r2SCAN+rVV10 predicts that a free-standing (001) film of 6 cation layers cut from polar orthorhombic (Pca21) HfO2 (polar axis c, 1×2 cell, with 1 × (O²⁻ added on the positive face and O²⁻ taken off on the negative face) per 52 Å² cell) (remark: not checked against measurements; rough, as the bare film leaves this phase) has a reaction energy ΔEr for placing charges on the bare slab's two surfaces (per pair, exothermic if negative) of 2.929 eV.
LDA on r2SCAN+rVV10 geometries gives a free-standing (001) film of 2 cation layers cut from polar orthorhombic (Pca21) Hf0.5Zr0.5O2 (polar axis c, Hf and Zr in alternate planes, with 2 H2O taken up on each face and 1 × (H⁺ taken off on the positive face and H⁺ added on the negative face) per 26 Å² cell) (remark: not checked against measurements; rough, as the bare film leaves this phase) a H2O adsorption energy per cell relative to the bare film (negative = favorable) of -7.183 eV.
r2SCAN on r2SCAN+rVV10 geometries gives a free-standing (100) film of 2 cation layers cut from polar orthorhombic (Pca21) ZrO2 (polar axis c, with 2 H2O taken up on each face per 26 Å² cell) (remark: the same calculation in r2SCAN+rVV10 missed its lab check; rough, as the bare film leaves this phase) an adsorption energy per H2O relative to the bare film (negative if favorable) of -1.171 eV.